Computed values

monoclinic ordered CaMg<sub>5</sub>Al<sub>1.5</sub>Ga<sub>0.5</sub> [C2, monoclinic]
functional: HSE03
remark: doubtful: the cell and its end members may not have kept one structure
CaMg<sub>5</sub>Ga<sub>2</sub>–CaMg<sub>5</sub>Al<sub>2</sub> mixing energy (Immm endmembers as reference): 9.897 meV atom⁻¹